First-principles data

Cu₂Al₃ (space group No. 164), freestanding [21̄1̄0]-oriented nanowire, 1.06 nm in diameter,, longitudinal transport at 300 K, one 25-atom Al₁₅Cu₁₀ unit per period | PBEsol on rescaled r2SCAN geometries (remark: not checked against measurements; run without spin, though it may be magnetic) | Sharvin conductance: 7.29 G₀ | ballistic conductance per unit area: 0.638 ×10¹⁵ S/m² | ballistic conductance per unit area normalised by its bulk value: 1.10 | CRTA conductivity divided by the bulk value at identical τ: 0.824
Nb₃Al (space group No. 223), freestanding [111]-oriented nanowire, 0.45 nm in diameter,, longitudinal transport at 300 K, one 8-atom Al₂Nb₆ unit per period | r2SCAN meta-GGA (remark: not checked against measurements; partly reconstructed from the ideal cut; magnetic here, unlike the bulk, perhaps spuriously; functionals differ widely on its moments; another spin state competes; another spin state is nearly tied, and may conduct very differently) | ballistic-limit conductance (chemical potential shift Δμ = -0.2 eV): 0.670 G₀ | ballistic-limit conductance (chemical potential shift Δμ = -0.1 eV): 0.248 G₀ | ballistic-limit conductance (chemical potential shift Δμ = +0.1 eV): 0.251 G₀ | ballistic-limit conductance (chemical potential shift Δμ = +0.2 eV): 0.531 G₀
Pt₂Al₃ (space group No. 164), freestanding [0001]-oriented nanowire, 0.44 nm in diameter,, longitudinal transport at 300 K, one 5-atom Al₃Pt₂ unit per period | RPBE on rescaled r2SCAN geometries (remark: not checked against measurements; very sensitive to the Fermi level) | ballistic-limit conductance (chemical potential shift Δμ = -0.2 eV): 1.97 G₀ | ballistic-limit conductance (chemical potential shift Δμ = -0.1 eV): 1.85 G₀ | ballistic-limit conductance (chemical potential shift Δμ = +0.1 eV): 1.03 G₀ | ballistic-limit conductance (chemical potential shift Δμ = +0.2 eV): 1.58 G₀
Mo2N (space group I41/amd), free-standing 0.48 nm diameter [110] nanowire, 9 atoms per repeat, as Mo6N3, 300 K, current along the wire | PBEsol on rescaled r2SCAN geometries (remark: not checked against measurements; partly reconstructed from the ideal cut; functionals differ widely on its moments) | ballistic-limit conductance (chemical potential shift Δμ = -0.2 eV): 1.76 G₀ | ballistic-limit conductance (chemical potential shift Δμ = -0.1 eV): 1.37 G₀ | ballistic-limit conductance (chemical potential shift Δμ = +0.1 eV): 0.820 G₀ | ballistic-limit conductance (chemical potential shift Δμ = +0.2 eV): 0.123 G₀
TaAs (space group I41md), free-standing 1.24 nm diameter [100] nanowire, 24 atoms per repeat, as Ta12As12, 300 K, current along the wire | RPBE on rescaled r2SCAN geometries (remark: not checked against measurements; partly reconstructed from the ideal cut) | Sharvin conductance: 2.23 G₀ | ballistic conductance per unit area: 0.140 ×10¹⁵ S/m² | ballistic conductance per unit area normalised by its bulk value: 3.46 | CRTA conductivity divided by the bulk value at identical τ: 0.862 | majority-spin fraction of the ballistic conductance: 60 %
Ti (space group No. 194), freestanding [0001]-oriented nanowire, 1.07 nm in diameter,, 24 atoms per unit cell, T = 300 K, transport along the wire axis | RPBE on rescaled r2SCAN geometries (remark: not checked against measurements; functionals differ widely on its moments) | ballistic-limit conductance (chemical potential shift Δμ = -0.2 eV): 9.99 G₀ | ballistic-limit conductance (chemical potential shift Δμ = -0.1 eV): 8.15 G₀ | ballistic-limit conductance (chemical potential shift Δμ = +0.1 eV): 5.50 G₀ | ballistic-limit conductance (chemical potential shift Δμ = +0.2 eV): 9.76 G₀
Pd₂Al₃ (space group No. 164), freestanding [0001]-oriented nanowire, 0.63 nm in diameter,, longitudinal transport at 300 K, one 10-atom Al₆Pd₄ unit per period | RPBE on rescaled r2SCAN geometries (remark: not checked against measurements; gapped, so only thermal carriers conduct and the value is very unsure) | Sharvin conductance: 0.0162 G₀ | ballistic conductance per unit area: 0.0040 ×10¹⁵ S/m² | ballistic conductance per unit area normalised by its bulk value: 0.0087 | CRTA conductivity divided by the bulk value at identical τ: 0.0039
TiSi₂ (space group No. 70), freestanding [100]-oriented nanowire, 1.57 nm in diameter,, a < b < c setting, 66 atoms per wire unit cell, composition Ti₂₂Si₄₄, T = 300 K, transport along the wire axis | PBEsol on rescaled r2SCAN geometries (remark: not checked against measurements; partly reconstructed from the ideal cut) | Sharvin conductance: 10.6 G₀ | ballistic conductance per unit area: 0.427 ×10¹⁵ S/m² | ballistic conductance per unit area normalised by its bulk value: 0.635 | CRTA conductivity divided by the bulk value at identical τ: 0.297
CoSi2 (space group Fm-3m), free-standing 1.94 nm diameter [110] nanowire, 89 atoms per repeat, as Co30Si59, 300 K, current along the wire | RPBE on rescaled r2SCAN geometries (remark: not checked against measurements) | ballistic-limit conductance (chemical potential shift Δμ = -0.2 eV): 26.6 G₀ | ballistic-limit conductance (chemical potential shift Δμ = -0.1 eV): 24.3 G₀ | ballistic-limit conductance (chemical potential shift Δμ = +0.1 eV): 23.4 G₀ | ballistic-limit conductance (chemical potential shift Δμ = +0.2 eV): 23.7 G₀
Ta₂N (space group No. 164), freestanding [21̄1̄0]-oriented nanowire, 1.08 nm in diameter,, longitudinal transport at 300 K, one 21-atom Ta₁₄N₇ unit per period | PBEsol on rescaled r2SCAN geometries (remark: not checked against measurements) | Sharvin conductance: 5.32 G₀ | ballistic conductance per unit area: 0.456 ×10¹⁵ S/m² | ballistic conductance per unit area normalised by its bulk value: 0.659 | CRTA conductivity divided by the bulk value at identical τ: 0.274 | majority-spin fraction of the ballistic conductance: 51 %
AuAl₂ (space group No. 225), freestanding [110]-oriented nanowire, 1.49 nm in diameter,, longitudinal transport at 300 K, one 41-atom Al₂₇Au₁₄ unit per period | PBEsol on rescaled r2SCAN geometries (remark: not checked against measurements; partly reconstructed from the ideal cut) | ballistic-limit conductance (chemical potential shift Δμ = -0.2 eV): 11.0 G₀ | ballistic-limit conductance (chemical potential shift Δμ = -0.1 eV): 10.5 G₀ | ballistic-limit conductance (chemical potential shift Δμ = +0.1 eV): 13.2 G₀ | ballistic-limit conductance (chemical potential shift Δμ = +0.2 eV): 12.7 G₀
TaC (space group Fm-3m), free-standing 1.27 nm diameter [110] nanowire, 36 atoms per repeat, as Ta18C18, 300 K, current along the wire | r2SCAN meta-GGA (remark: not checked against measurements; magnetic here, unlike the bulk, perhaps spuriously; functionals differ widely on its moments; its moments gain little, and may vanish with more k-points) | ballistic-limit conductance (chemical potential shift Δμ = -0.2 eV): 6.43 G₀ | ballistic-limit conductance (chemical potential shift Δμ = -0.1 eV): 5.98 G₀ | ballistic-limit conductance (chemical potential shift Δμ = +0.1 eV): 5.89 G₀ | ballistic-limit conductance (chemical potential shift Δμ = +0.2 eV): 4.64 G₀
HfSi₂ (space group No. 63), freestanding [001]-oriented nanowire, 0.92 nm in diameter,, longitudinal transport at 300 K, one 15-atom Hf₅Si₁₀ unit per period | PBEsol on rescaled r2SCAN geometries (remark: not checked against measurements; partly reconstructed from the ideal cut) | Sharvin conductance: 2.42 G₀ | ballistic conductance per unit area: 0.284 ×10¹⁵ S/m² | ballistic conductance per unit area normalised by its bulk value: 0.674 | CRTA conductivity divided by the bulk value at identical τ: 0.215 | majority-spin fraction of the ballistic conductance: 51 %
W₂N (space group No. 141), freestanding [110]-oriented nanowire, 0.48 nm in diameter,, longitudinal transport at 300 K, one 9-atom W₆N₃ unit per period | RPBE on rescaled r2SCAN geometries (remark: not checked against measurements; partly reconstructed from the ideal cut; functionals differ widely on its moments) | ballistic-limit conductance (chemical potential shift Δμ = -0.2 eV): 1.75 G₀ | ballistic-limit conductance (chemical potential shift Δμ = -0.1 eV): 1.09 G₀ | ballistic-limit conductance (chemical potential shift Δμ = +0.1 eV): 0.944 G₀ | ballistic-limit conductance (chemical potential shift Δμ = +0.2 eV): 0.641 G₀
TiAl (space group P4/mmm), free-standing 1.27 nm diameter [001] nanowire, indices of the four-atom cell, 32 atoms per repeat, as Al16Ti16, 300 K, current along the wire | PBEsol on rescaled r2SCAN geometries (remark: not checked against measurements) | Sharvin conductance: 8.16 G₀ | ballistic conductance per unit area: 0.505 ×10¹⁵ S/m² | ballistic conductance per unit area normalised by its bulk value: 0.682 | CRTA conductivity divided by the bulk value at identical τ: 0.373 | majority-spin fraction of the ballistic conductance: 56 %
Re (space group No. 194), freestanding [101̄0]-oriented nanowire, 0.56 nm in diameter,, 8 atoms per unit cell, T = 300 K, transport along the wire axis | r2SCAN meta-GGA (remark: not checked against measurements) | Sharvin conductance: 4.32 G₀ | ballistic conductance per unit area: 1.36 ×10¹⁵ S/m² | ballistic conductance per unit area normalised by its bulk value: 1.22 | CRTA conductivity divided by the bulk value at identical τ: 0.785
ZrSi₂ (space group No. 63), freestanding [001]-oriented nanowire, 1.56 nm in diameter,, longitudinal transport at 300 K, one 42-atom Zr₁₄Si₂₈ unit per period | PBEsol on rescaled r2SCAN geometries (remark: not checked against measurements; partly reconstructed from the ideal cut) | Sharvin conductance: 8.48 G₀ | ballistic conductance per unit area: 0.348 ×10¹⁵ S/m² | ballistic conductance per unit area normalised by its bulk value: 0.922 | CRTA conductivity divided by the bulk value at identical τ: 0.342
ZrN (space group No. 225), freestanding [100]-oriented nanowire, 1.03 nm in diameter,, longitudinal transport at 300 K, one 32-atom Zr₁₆N₁₆ unit per period | RPBE on rescaled r2SCAN geometries (remark: not checked against measurements) | ballistic-limit conductance (chemical potential shift Δμ = -0.2 eV): 8.84 G₀ | ballistic-limit conductance (chemical potential shift Δμ = -0.1 eV): 9.35 G₀ | ballistic-limit conductance (chemical potential shift Δμ = +0.1 eV): 10.6 G₀ | ballistic-limit conductance (chemical potential shift Δμ = +0.2 eV): 11.9 G₀
OsSi (space group No. 221), freestanding [110]-oriented nanowire, 0.79 nm in diameter,, longitudinal transport at 300 K, one 16-atom Os₈Si₈ unit per period | RPBE on rescaled r2SCAN geometries (remark: not checked against measurements) | ballistic-limit conductance (chemical potential shift Δμ = -0.2 eV): 7.24 G₀ | ballistic-limit conductance (chemical potential shift Δμ = -0.1 eV): 6.51 G₀ | ballistic-limit conductance (chemical potential shift Δμ = +0.1 eV): 5.44 G₀ | ballistic-limit conductance (chemical potential shift Δμ = +0.2 eV): 5.66 G₀
Al3Sc (space group Pm-3m), free-standing 2.15 nm diameter [111] nanowire, 151 atoms per repeat, as Al113Sc38, 300 K, current along the wire | RPBE on rescaled r2SCAN geometries (remark: not checked against measurements; the k-mesh may miscount a channel) | Sharvin conductance: 8.76 G₀ | ballistic conductance per unit area: 0.182 ×10¹⁵ S/m² | ballistic conductance per unit area normalised by its bulk value: 0.340 | CRTA conductivity divided by the bulk value at identical τ: 0.0811
PdSi (space group No. 62), freestanding [100]-oriented nanowire, 0.64 nm in diameter,, longitudinal transport at 300 K, one 12-atom Pd₆Si₆ unit per period | r2SCAN meta-GGA (remark: not checked against measurements; gapped, so only thermal carriers conduct and the value is very unsure) | Sharvin conductance: 1.01 G₀ | ballistic conductance per unit area: 0.246 ×10¹⁵ S/m² | ballistic conductance per unit area normalised by its bulk value: 0.406 | CRTA conductivity divided by the bulk value at identical τ: 0.110
Mo₃Al (space group No. 223), freestanding [100]-oriented nanowire, 0.97 nm in diameter,, longitudinal transport at 300 K, one 24-atom Al₆Mo₁₈ unit per period | RPBE on rescaled r2SCAN geometries (remark: not checked against measurements; functionals differ widely on its moments) | ballistic-limit conductance (chemical potential shift Δμ = -0.2 eV): 6.03 G₀ | ballistic-limit conductance (chemical potential shift Δμ = -0.1 eV): 5.66 G₀ | ballistic-limit conductance (chemical potential shift Δμ = +0.1 eV): 5.67 G₀ | ballistic-limit conductance (chemical potential shift Δμ = +0.2 eV): 6.64 G₀
NbAs (space group I41md), free-standing 1.65 nm diameter [100] nanowire, 42 atoms per repeat, as Nb21As21, 300 K, current along the wire | PBEsol on rescaled r2SCAN geometries (remark: not checked against measurements; partly reconstructed from the ideal cut; its moments gain little, and may vanish with more k-points) | ballistic-limit conductance (chemical potential shift Δμ = -0.2 eV): 6.82 G₀ | ballistic-limit conductance (chemical potential shift Δμ = -0.1 eV): 6.70 G₀ | ballistic-limit conductance (chemical potential shift Δμ = +0.1 eV): 5.94 G₀ | ballistic-limit conductance (chemical potential shift Δμ = +0.2 eV): 5.59 G₀
ScAl (space group No. 221), freestanding [100]-oriented nanowire, 1.32 nm in diameter,, longitudinal transport at 300 K, one 24-atom Al₁₂Sc₁₂ unit per period | r2SCAN meta-GGA (remark: not checked against measurements; magnetic here, unlike the bulk, perhaps spuriously) | Sharvin conductance: 7.38 G₀ | ballistic conductance per unit area: 0.418 ×10¹⁵ S/m² | ballistic conductance per unit area normalised by its bulk value: 1.10 | CRTA conductivity divided by the bulk value at identical τ: 0.816 | majority-spin fraction of the ballistic conductance: 60 %
Al3Hf (space group I4/mmm), free-standing 0.62 nm diameter [100] nanowire, D022 structure, 7 atoms per repeat, as Al5Hf2, 300 K, current along the wire | PBEsol on rescaled r2SCAN geometries (remark: not checked against measurements; very sensitive to the Fermi level; run without spin, though it may be magnetic) | ballistic-limit conductance (chemical potential shift Δμ = -0.2 eV): 1.26 G₀ | ballistic-limit conductance (chemical potential shift Δμ = -0.1 eV): 1.27 G₀ | ballistic-limit conductance (chemical potential shift Δμ = +0.1 eV): 3.88 G₀ | ballistic-limit conductance (chemical potential shift Δμ = +0.2 eV): 3.77 G₀
Ni₂Si (space group No. 62), freestanding [001]-oriented nanowire, 0.64 nm in diameter,, longitudinal transport at 300 K, one 21-atom Ni₁₄Si₇ unit per period | r2SCAN meta-GGA (remark: not checked against measurements; magnetic here, unlike the bulk, perhaps spuriously; functionals differ widely on its moments; another spin state competes; another spin state is nearly tied, and may conduct very differently) | Sharvin conductance: 2.17 G₀ | ballistic conductance per unit area: 0.527 ×10¹⁵ S/m² | ballistic conductance per unit area normalised by its bulk value: 0.873 | CRTA conductivity divided by the bulk value at identical τ: 0.687 | majority-spin fraction of the ballistic conductance: 61 %
Al₃Zr (space group No. 139), freestanding [100]-oriented nanowire, 0.62 nm in diameter,, D0₂₃ structure, 7 atoms per repeat unit, composition Al₅Zr₂, 300 K, current along the wire axis | PBEsol on rescaled r2SCAN geometries (remark: not checked against measurements) | Sharvin conductance: 4.03 G₀ | ballistic conductance per unit area: 1.04 ×10¹⁵ S/m² | ballistic conductance per unit area normalised by its bulk value: 2.36 | CRTA conductivity divided by the bulk value at identical τ: 1.54 | majority-spin fraction of the ballistic conductance: 39 %
RhSi (space group No. 62), freestanding [100]-oriented nanowire, 0.61 nm in diameter,, longitudinal transport at 300 K, one 12-atom Rh₆Si₆ unit per period | RPBE on rescaled r2SCAN geometries (remark: not checked against measurements; functionals differ widely on its moments) | Sharvin conductance: 2.44 G₀ | ballistic conductance per unit area: 0.627 ×10¹⁵ S/m² | ballistic conductance per unit area normalised by its bulk value: 5.42 | CRTA conductivity divided by the bulk value at identical τ: 12.0
Mo₃Si (space group No. 223), freestanding [110]-oriented nanowire, 0.64 nm in diameter,, longitudinal transport at 300 K, one 15-atom Mo₁₁Si₄ unit per period | PBEsol on rescaled r2SCAN geometries (remark: not checked against measurements; functionals differ widely on its moments; its moments gain little, and may vanish with more k-points) | ballistic-limit conductance (chemical potential shift Δμ = -0.2 eV): 1.15 G₀ | ballistic-limit conductance (chemical potential shift Δμ = -0.1 eV): 1.19 G₀ | ballistic-limit conductance (chemical potential shift Δμ = +0.1 eV): 1.70 G₀ | ballistic-limit conductance (chemical potential shift Δμ = +0.2 eV): 0.895 G₀
Al3Ir (space group P63/mmc), free-standing 0.46 nm diameter [10-10] nanowire, 8 atoms per repeat, as Al6Ir2, 300 K, current along the wire | PBEsol on rescaled r2SCAN geometries (remark: not checked against measurements; partly reconstructed from the ideal cut) | ballistic-limit conductance (chemical potential shift Δμ = -0.2 eV): 1.48 G₀ | ballistic-limit conductance (chemical potential shift Δμ = -0.1 eV): 2.52 G₀ | ballistic-limit conductance (chemical potential shift Δμ = +0.1 eV): 3.22 G₀ | ballistic-limit conductance (chemical potential shift Δμ = +0.2 eV): 3.47 G₀